Computed values

Task: estimate the RPBE on rescaled r2SCAN geometries result for N bound to the Ni vacancy in trinickel aluminide in Pm-3m, #221 (remark: not checked against measurements; run without spin, though r2SCAN would give the crystal moments).
Answer: log10 of the vacancy-to-host-atom ratio at which half of the nitrogen is trapped at 100 °C -5.9, log10 of the vacancy-to-host-atom ratio at which half of the nitrogen is trapped at 400 °C -3.7 and log10 of the vacancy-to-host-atom ratio at which half of the nitrogen is trapped at 800 °C -2.7